β-Si3N4, O_N–O_N, charge 0, on the N site with 3 Si at 1.73 to 1.74 Å, atom: O with 2 Si at 1.63 to 1.66 Å, part of the defect by PBEsol ΔSCF on r2SCAN geometries (remark: such values missed their lab check) → O 1s core-level binding energy shift relative to substitutional O on the N site in charge state +1 -1.97 eV
hydroxylated (-111) surface of monoclinic HfO2 with 2.3 terminal and 2.3 bridging OH groups per nm², surface O atom (bonded to H and 2 Hf; 0.3 Å below the adsorbate-free surface's top heavy atom) beside intact adsorbed NMe3, surface coverage 0.76 nm⁻² by HSE06 ΔSCF on r2SCAN+rVV10 geometries (remark: its lab check passed, but had no case like this) → O 1s binding energy (referenced to the vacuum level of the adsorbate-free surface, calibrated to one measured line) 536.36 eV, O 1s CLS relative to the substrate component 1.16 eV